| Compound | Symmetry | Case | Theory | Remark | Result | experiment |
|---|---|---|---|---|---|---|
| monoclinic calcium cadmium niobium oxide CaCdNb4O12 | C2/m | -1% [010] uniaxial strain | HSE06 | - | lattice parameter along the a axis 11.14 Å; b-axis lattice constant 9.014 Å; c-axis lattice parameter 5.276 Å; crystallographic density Dx 5.083 g cm⁻³; mean nearest-neighbor separation 2.010 Å; shortest bond length from Nb to its first coordination sphere 1.957 Å | - |
| Y3P2Bi | P-3m1 | - | LDA | - | computed electronic band gap 0.00 eV | - |
| ZrMo2Se4Te2 | Cm | +3% biaxial strain in the (010) plane, other dimensions held | r2SCAN+rVV10 | - | mean nearest-neighbor separation 2.616 Å; shortest bond length from Se to its first coordination sphere 2.535 Å; d_max from Se to its first coordination shell 2.739 Å | - |
| Si2CN4 | Aea2 | - | PET-OMat-S (machine-learned potential) | - | mean atomic volume 13.5 Å^3/atom | - |
| AuCu3-type uranium trialuminide | - | +2.25% [001] uniaxial strain, lateral dimensions fixed | PBEsol | not the ground state; doubtful | Fermi-surface average of vF 1.841 10⁵ m/s | - |
| cubic zinc magnesium oxide Zn3MgO | Pm-3m | - | PBEsol | - | lowest optical phonon frequency at Γ (imaginary shown as negative) -182.0 1/cm | - |
| monoclinic tin lead silicide Sn5Pb4Si | Cm | - | PBEsol | - | mean atomic volume 35.6 Å^3/atom | - |
| trigonal Cd5ZnSe5Te | P3 | - | PET-OMat-S (machine-learned potential) | - | K0 44 GPa | - |
| rhombohedral Pr2SeH4 | R-3m | - | r2SCAN | - | E_f -1.12 eV atom⁻¹ | - |
| orthorhombic CrFCl2 | Immm | under biaxial strain of +1% in the (001) plane | DD-r2SCANH | - | computed electronic band gap 4.18 eV | - |
| orthorhombic Y2S3 (yttrium(III) sulfide) | Fddd | +2% biaxial strain parallel to (001), zero out-of-plane strain | mBJ | - | computed minimum direct band gap 2.836 eV | unstrained Y2S3 (monoclinic, P21/m): band gap 2.58 eV |
| monoclinic hafnium platinum selenide HfPt2Se6 | C2/m | - | LDA | doubtful: it includes the strain energy of another functional's geometry | E_f -0.62 eV atom⁻¹ | - |
| Nb6C5S | P-31m | - | MS2 | - | DOS within ~0.4 eV of EF 0.457 states/eV per atom | - |
| RuBi4Br2 | I4/m | - | r2SCAN+D3(BJ) | - | mean atomic volume 31.5 Å^3/atom | - |
| Hf2Zr5C3N4 | R3m | at 8 GPa | r2SCAN | - | DOS within ~0.4 eV of EF 0.227 states/eV per atom | - |
| Li2NaTaSe2S2 | Fmm2 | - | r2SCAN | - | mean atomic volume 25.0 Å^3/atom | - |
| trigonal Ga2NSb | P3m1 | pressure: 10 GPa | r2SCAN | - | lowest optical phonon frequency at Γ (imaginary shown as negative) 40.17 1/cm | - |
| ReTe2 | P-3m1 | - | LDA | doubtful: it includes the strain energy of another functional's geometry | E_f 0.33 eV atom⁻¹ | - |
| triclinic Ti-Fe-Co-In compound Ti8FeCo3In4 | P1 | pressure: 12 GPa | PET-OMAD-S (machine-learned potential) | - | mean atomic volume 14.8 Å^3/atom | - |
| ilmenite-type magnesium metastannate | R-3 | - | PET-MAD-S 1.6 (machine-learned potential) | - | mean atomic volume 11.3 Å^3/atom | - |
| monoclinic PbSnO3 (lead metastannate) | C2/m | under biaxial strain of -0.75% in the (001) plane | rev-vdW-DF2 | - | E_strain 1.297 meV per atom; average in-plane stress (tensile positive) -1.565 GPa | - |
| MgZn4S4Se | Imm2 | - | PET-MAD-S 1.6 (machine-learned potential) | - | lowest optical phonon frequency at Γ (imaginary shown as negative) 58.78 1/cm | - |
| monoclinic CdGeI4 | C2/m | - | DD-PBE0 | - | computed minimum direct band gap 2.984 eV | - |
| monoclinic Pb5Se3Te2 | C2/m | pressure: 1.5 GPa | MN15 | - | computed minimum direct band gap 1.861 eV | - |